First-principles data

crystal  space group  case  functional  result
TlAgCsFrCl6  #216  -  PBEsol+SOC  shear modulus (Hill average) 11.39 GPa; Young's modulus (Hill average) 30.62 GPa; elastic constant C11 48.64 GPa; elastic constant C12 24.72 GPa; elastic constant C44 11.03 GPa; Poisson's ratio (Hill average) 0.344
FeMoHf2  #225  -  MACE-MPA-0 (machine-learned potential)  shear modulus (Hill average) 82.48 GPa; Young's modulus (Hill average) 213.5 GPa; elastic constant C11 319.1 GPa; elastic constant C12 99.99 GPa; elastic constant C44 68.13 GPa; Poisson's ratio (Hill average) 0.294
chalcopyrite ZnGeSb2  #122  -  LDA  shear modulus (Hill average) 30.94 GPa; Young's modulus (Hill average) 78.25 GPa; elastic constant C11 84.62 GPa; elastic constant C12 41.40 GPa; elastic constant C13 40.72 GPa; elastic constant C33 83.73 GPa
NbKO2  #160  -  PET-OMat-S (machine-learned potential)  shear modulus (Hill average) 74.07 GPa; Young's modulus (Hill average) 187.0 GPa; elastic constant C11 271.1 GPa; elastic constant C12 96.34 GPa; elastic constant C13 39.35 GPa; elastic constant C33 288.6 GPa
Al4AsBi3  #25  -  MACE-MPA-0 (machine-learned potential)  shear modulus (Hill average) 17.86 GPa; Young's modulus (Hill average) 47.72 GPa; Poisson's ratio (Hill average) 0.336; longitudinal speed of sound in a polycrystal 3.617 km/s; transverse speed of sound in a polycrystal 1.797 km/s; elastic Debye temperature 192.4 K
ScInO3  #194  lattice fixed to that of InGaO3  PET-OMAD-S (machine-learned potential)  shear modulus (Hill average) 64.47 GPa; Young's modulus (Hill average) 177.7 GPa; elastic constant C11 354.1 GPa; elastic constant C12 258.7 GPa; elastic constant C13 156.0 GPa; elastic constant C33 351.9 GPa
GaAl2N2P  P21  -  GGA-PBEsol  shear modulus (Hill average) 78.96 GPa; Young's modulus (Hill average) 201.1 GPa; Poisson's ratio (Hill average) 0.273; Vickers hardness (empirical estimate) 11.92 GPa; longitudinal speed of sound in a polycrystal 8.160 km/s
CsInS2  R-3m  -  GGA-PBEsol  shear modulus (Hill average) 22.06 GPa; Young's modulus (Hill average) 57.15 GPa; elastic constant C11 73.29 GPa; elastic constant C12 34.91 GPa; elastic constant C13 28.21 GPa
LiIn4F5  I4/m  -  SevenNet-0+D3(BJ) (machine-learned potential)  shear modulus (Hill average) 9.10 GPa; Young's modulus (Hill average) 25.41 GPa; elastic constant C11 55.93 GPa; elastic constant C12 25.79 GPa; elastic constant C13 35.70 GPa; elastic constant C33 69.27 GPa
TaY3S7  #63  -  MACE-MPA-0 (machine-learned potential)  shear modulus (Hill average) 26.58 GPa; Young's modulus (Hill average) 71.51 GPa; Poisson's ratio (Hill average) 0.345; longitudinal speed of sound in a polycrystal 5.059 km/s; transverse speed of sound in a polycrystal 2.459 km/s; elastic Debye temperature 288.9 K
Al4Co5Si  #123  -  SevenNet-0 (machine-learned potential)  shear modulus (Hill average) 74.68 GPa; Young's modulus (Hill average) 199.1 GPa; elastic constant C11 254.6 GPa; elastic constant C12 173.8 GPa; elastic constant C13 169.1 GPa; elastic constant C33 258.8 GPa
ZnNiY2  #123  -  MACE-MPA-0 (machine-learned potential)  shear modulus (Hill average) 28.12 GPa; Young's modulus (Hill average) 73.94 GPa; elastic constant C11 108.1 GPa; elastic constant C12 47.22 GPa; elastic constant C13 50.87 GPa; elastic constant C33 87.12 GPa
KO3At  #161  -  PET-MAD-S 1.6 (machine-learned potential)  shear modulus (Hill average) 16.06 GPa; Young's modulus (Hill average) 42.50 GPa; elastic constant C11 67.67 GPa; elastic constant C12 33.31 GPa; elastic constant C13 26.94 GPa; elastic constant C33 54.07 GPa
ThSrF6  #148  -  GGA-PBEsol  shear modulus (Hill average) 16.61 GPa; Young's modulus (Hill average) 44.50 GPa; elastic constant C11 70.07 GPa; elastic constant C12 25.39 GPa; elastic constant C13 43.13 GPa
Ce3Li2NaS6  #12  -  PET-OMat-S (machine-learned potential)  shear modulus (Hill average) 21.53 GPa; Young's modulus (Hill average) 53.66 GPa; highest zone-centre vibration of the computed cell 250.9 cm⁻¹; energy of mixing from NaCeS2 and LiCeS2 in the R-3m structure 8.122 meV/atom; Poisson's ratio (Hill average) 0.246; longitudinal speed of sound in a polycrystal 4.066 km/s
AuSr2N  #166  -  MACE-MPA-0 (machine-learned potential)  shear modulus (Hill average) 24.08 GPa; Young's modulus (Hill average) 61.34 GPa; elastic constant C11 76.26 GPa; elastic constant C12 29.67 GPa; elastic constant C13 30.70 GPa; elastic constant C33 71.63 GPa